1. Ag3SbS2Te2 in C2: PET-OMAD-S (machine-learned potential) enthalpy of formation -0.02 eV/atom
2. Zr4CdGa in I422, ε_[110] = -2%, uniaxial: MACE-MPA-0 (machine-learned potential) volume per atom 21.7 Å³ per atom
3. NiAs-type IrSb, ε_[1-100] = +2.4%, uniaxial: DFT (PBEsol) DOS within ~0.2 eV of E_F 0.494 states/eV per atom, Fermi velocity averaged over the Fermi surface 7.218 10⁵ m/s, E(ε) − E(0) 4.193 meV/atom, uniaxial normal stress (compression negative) 2.951 GPa
4. NaSbO2 in C2/c: DFT (PBEsol) (remark: doubtful) mean high-frequency relative permittivity 4.686, long-wavelength refractive index n_∞ averaged over polarisation directions 2.165